α-cristobalite SiO2(101) surface with 4.9 single silanol groups per nm², band of the O-H stretch of hydrogen-bonded OH bonded to Si (one mode per cell) at the reacting site after the step Zn-O-H* + Hf(NMe2)4 → Zn-O-Hf(NMe2)3* + HNMe2 (earlier: ZnMe2 binds at O-H and loses Me as CH4, then H2O replaces the grafted group's Me with OH, releasing CH4), cell covering 1.6 square nanometres by rev-vdW-DF2 (remark: the product may have lower forms) => average interatomic distance in the bonds that stretch 1.024 Å